crystal  symmetry  system  theory  conduction band minimum below the vacuum level [eV]
BaPdTe  P63/mmc  (10-12) surface, ending in PdTe over 2 Ba, from the bulk band edges  r2SCAN+rVV10  2.66